Formula & Symmetry & Case & Functional & Remark & Result \\
\hline
Y2GaAlN4 & Pmm2, orthorhombic & - & optB88-vdW & doubtful: it includes the strain energy of another functional's geometry & ΔE_f -1.26 eV/atom \\
Ti4VCrC4 & C2/m & -2.4% biaxial strain in the (001) plane & SevenNet-0 (machine-learned potential) & - & average volume per atom 11.0 Å^3/atom \\
NbTeF2 & P4/mmm, tetragonal & +2.4% isotropic strain within the (001) plane & LDA & - & near-Fermi-level density of states (DOS, window half-width ≈ 0.2 eV) 0.566 states/eV per atom; Fermi velocity averaged over the Fermi surface 4.647 10⁵ m/s; E_strain 17.70 meV/atom; mean in-plane stress σ_∥ (positive = tensile) 5.454 GPa \\
Al2B3N4P & Imm2 & - & PET-OMat-S+D3(BJ) (machine-learned potential) & - & ΔE_f -0.89 eV/atom \\
Co4Hf4Ge7 & I4/mmm, tetragonal & +0.5% isotropic strain within the (001) plane & PBE & - & strain along the (001) plane normal -0.257 % \\
Sn2CGe & P-4m2, tetragonal & - & optB88-vdW & - & lowest ω_opt(Γ) (< 0 if imaginary) 78.56 cm^-1 \\
TaNbVN3 & P-6, hexagonal & -1.5% isotropic strain within the (0001) plane & revTPSS & doubtful: the k-mesh, or the interpolation on it, may be too coarse & near-Fermi-level density of states (DOS, window half-width ≈ 0.2 eV) 0.207 states/eV per atom \\
Lu4Mn13C4 & Cmmm, orthorhombic & - & PBE & - & lattice constant a 11.92 Å; unit cell dimension b 12.52 Å; unit-cell parameter c 3.820 Å \\